- clean β-Si$_3$N$_4$(0001) slab, F atom (in F4W; bonded to W; one of 3 alike) of reacted WF6 (split into F4W (on N and Si) and 2 × F (on Si)), areal coverage of 0.67 per square nanometer: r2SCAN on r2SCAN+rVV10 geometries (remark: the surface is metastable, as it has a lower form; other products may be lower; less sure, as electrons probably drifted into a level that the hole pulls down) Bader charge of F with the core hole (hole charge included) 0.06 e, core-hole-induced increase in the adsorbate's Bader electron count (overestimates CT) 0.41